Calculated properties

1. gaseous SeCl(NCO), name: chloro(isocyanato)selenium: G0W0@ωB97X-D3(BJ)//ωB97X-D3(BJ) (remark: not checked against measurements) binding energy of the occupied level numbered 9 from the HOMO, degenerate sets counted once 22.9 eV, binding energy of the occupied level numbered 10 from the HOMO, degenerate sets counted once 26.6 eV, binding energy of the occupied level numbered 11 from the HOMO, degenerate sets counted once 29.8 eV, binding energy of the occupied level numbered 12 from the HOMO, degenerate sets counted once 34.5 eV